{"formula": "β-Si3N4(0001) with 6.0 NH2 and 6.0 NH per nm²", "case": "Si atom (in C4H12N2Si; bonded to H and 2 N, and to N of the surface) of the adsorbed product of the step N-SiH(NMe2)2* + H → N-SiH(NMe2)(NMeCH2)* + H2 (earlier: SiH(NMe2)3 binds at N-H and loses NMe2 as HNMe2), coverage 0.67 per nm²", "xc": "r2SCAN ΔSCF on r2SCAN+rVV10 geometries", "remark": "its lab check passed, but had no case like this; the product may have lower forms", "Si 2p3/2 core-level binding energy (CLBE, from the surface's pre-adsorption vacuum level, aligned to one measured peak) [eV]": 105.14, "Si 2p3/2 binding energy shift relative to the substrate peak [eV]": 0.47, "initial-state component of the Si 2p3/2 binding energy shift with respect to the substrate line [eV]": 0.08, "final-state contribution to the Si 2p3/2 core-level shift relative to the substrate peak [eV]": 0.39}
{"formula": "4H-SiC", "case": "O_i–Be_Si complex, 4H polytype, charge -2, on the Si site with 4 C at 1.89 to 1.90 Å, atom: Be with 1 O at 1.53 Å and 3 C at 1.86 to 1.87 Å, part of the defect", "xc": "HSE06 ΔSCF on r2SCAN geometries", "remark": "such values missed their lab check, which had only other elements", "Be 1s core-level binding energy shift relative to substitutional Be on the Si site in charge state -2 [eV]": -0.08}
{"formula": "gaseous Pd(NH2)(acac)", "case": "name: (acetylacetonato)(amido)palladium", "xc": "ωB97X-D3(BJ)", "zero-point vibrational energy [eV]": 3.801}
{"formula": "pristine bixbyite-type Y2O3(111)", "case": "O atom (in C5HF6O2; bonded to C, and to 2 Y of the surface) of reacted hexafluoroacetylacetone (enol) (split into C5HF6O2 (on Y) and H (on O)), adsorption density 0.52 nm⁻²", "xc": "r2SCAN on r2SCAN+rVV10 geometries", "remark": "other products may be lower", "atoms-in-molecules (AIM) charge on O in the ground state [e]": -1.23}
{"formula": "zinc-blende GaAs", "sg": "F-43m", "case": "B on Ga's site next to a vacancy of Ga, charge -1, spin 1, about Cs symmetry, nucleus: As with 4 Ga at 2.45 to 2.48 Å, 6.87 Å from the atom with the most spin, mean of 2 alike", "xc": "r2SCAN on HSE06 geometries", "remark": "the isotropic part lacks core polarization; in a test radical the isotropic part was over 25% off the all-electron value", "isotropic hyperfine coupling to arsenic-75 [MHz]": 11.3, "b(⁷⁵As) (anisotropic hf term, A∥ = a + 2b) [MHz]": 8.63}
{"formula": "(101) surface of α-cristobalite SiO2 with 4.9 Q³ silanols/nm²", "case": "band of the antisymmetric Si-C stretch of CH3 bonded to Si (mixed with the rock of CH3 bonded to Si; one mode per cell) at the reacting site before the step O-SiMe3* + InMe3 → O-InMe2* + SiMe4 (earlier: SiMe3(NMe2) binds at O-H and loses NMe2 as HNMe2), supercell cross-section 1.6 nm²", "xc": "PBEsol", "remark": "not checked against measurements; less sure, as it couples to atoms that were held", "out-of-plane IR intensity per cell [km/mol]": 0.3}
{"formula": "reaction Al(CH2CHCH2)(N(CH3)2)2* → Al(N(CH3)2)2* + CH2CHCH2* on Al-terminated Ni2Al3(10-11)", "xc": "r2SCAN+rVV10//rev-vdW-DF2", "remark": "this method puts whole depositions too far uphill", "ΔE of reaction with adsorbates at infinite separation [eV]": -0.37}
{"formula": "bare TiN(100)", "case": "reaction SiH2(NHtBu)2 → SiH2(NHtBu)* + NHtBu* (dissociative adsorption), 1.16 nm² cell", "xc": "RPBE//r2SCAN+rVV10", "remark": "r2SCAN+rVV10 missed its lab check on barriers; a higher saddle may lie on the way; its electronic state is in doubt; the saddle may be that of another motion", "transition-state energy relative to the adsorbed state [eV]": 1.16, "apparent barrier referenced to separated reactants [eV]": 1.28, "reverse barrier height Eb,rev [eV]": 0.13, "overall energy barrier (largest rise from any state to a later one) [eV]": 1.28}
{"formula": "monoclinic HfO2", "sg": "P21/c", "case": "Si on Hf's site next to interstitial Cu, charge 0, C1 symmetry, local vibrational mode: the highest of 2", "xc": "r²SCAN", "fractional contribution to the mode's kinetic energy from the larger contributor of 2 oxygen atoms 1.64 Å from the defect's silicon": 0.47, "fractional contribution of the defect's silicon atom to the kinetic energy of the mode": 0.30, "fraction of the mode's kinetic energy on an O atom 1.64 Å from the defect's Si (smaller fraction of 2 such atoms)": 0.15}
{"formula": "α-Al2O3", "sg": "R-3c", "case": "Tc_Al defect, global-minimum configuration found for each charge state", "xc": "DD-r2SCAN", "remark": "not checked against measurements", "charge-state -1 relaxation volume, Fermi level pinned to the valence band edge [Å3]": 9.7, "relaxation volume (charge state -1, electron reservoir at the CBM) [Å3]": 1.6}
{"formula": "wurtzite BeO", "sg": "P63mc", "case": "Li on Be's site next to a vacancy of O, charge -1, atom: O with 3 Be at 1.58 Å and 1 Li at 1.83 Å, 1.8 Å from the defect", "xc": "PBEsol ΔSCF on r2SCAN geometries", "remark": "such values missed their lab check", "binding-energy shift of the O 1s photoemission peak from its position in the defect-free material [eV]": -1.50}
{"formula": "Co(CO)3(NO)* → Co(CO)2(NO)* + CO* on Si-terminated CoSi2(111) with 3.6 CO nm⁻² preadsorbed", "case": "cell cross-section 1.12 nm^2", "xc": "rev-vdW-DF2", "remark": "this method missed its lab check on clean surfaces' barriers; it binds differently on the clean surface; the clean surface's value is doubtful", "ETS(covered) − ETS(clean), both relative to the gas phase [eV]": -0.27}